Calculated properties

MoCrW2O12 in Pmm2 by MACE-MPA-0 (machine-learned potential) (remark: doubtful: the cell and its end members may not have kept one structure) => energy of mixing from WMoO6 and WCrO6 in the Amm2 structure 3.945 meV/atom